Computed values

r²SCAN+SOC predicts that neutral $\mathrm{V_{Ga}}$ (site 5 of 5) in Ga$_5$InN$_5$Sb (space group P3m1) (36-atom cell) has a D(E) averaged from about 0.4 eV below to about 0.4 eV above E$_F$ of 0.150 states/eV per atom.

r²SCAN-L predicts that neutral $\mathrm{Cu_{Zn}}$ in Cu$_2$Mg$_3$P$_4$Zn$_2$ (space group P-3m1) (33-atom cell) has a D(E) averaged from about 0.4 eV below to about 0.4 eV above E$_F$ of 0.111 states/eV per atom.

r²SCAN+SOC gives MgPd3Au12 (space group P4/mmm) a D(E) averaged from about 0.4 eV below to about 0.4 eV above E$_F$ of 0.316 states/eV per atom.

WC predicts that neutral $\mathrm{V_{O}}$ in BiLa$_2$O$_2$ (space group I4/mmm) (25-atom cell) has a D(E) averaged from about 0.4 eV below to about 0.4 eV above E$_F$ of 0.298 states/eV per atom.